First-principles data

SrCd2 [Imma, orthorhombic] (r2SCAN-relaxed structure, a < b < c) was studied in LAK + Boltzmann transport with a constant relaxation time (remark: the same calculation in r2SCAN missed its lab check on Hall coefficients for a constant mean free path), where its 295 K ordinary Hall coeff. (low field, B along a, − for electrons, + for holes) equals -2.74 ×10⁻¹⁰ m³/C, its ordinary RH at 295 K (H ∥ b, low-field limit, negative if electron-like) equals 6.18 ×10⁻¹⁰ m³/C, its weak-field ordinary Hall constant at 295 K for a c-axis field (positive if hole-like) equals 2.54 ×10⁻¹⁰ m³/C and its orientation-averaged normal Hall coefficient at 295 K (low field, negative for n-type conduction) equals 2.00 ×10⁻¹⁰ m³/C.